DFT results

We ran HSE06@PBE on tetragonal TlSbO2 (space group P4mm, tetragonal) ((001) biaxial strain, ε∥ = -2.25%, ε⊥ = 0) and found that its calculated E_gap is 1.32 eV.

We ran HSE06@PBE on monoclinic CdZnSeTe (space group Pm, monoclinic) (biaxially strained by -2% in the (001) plane) and found that its calculated E_gap is 1.34 eV.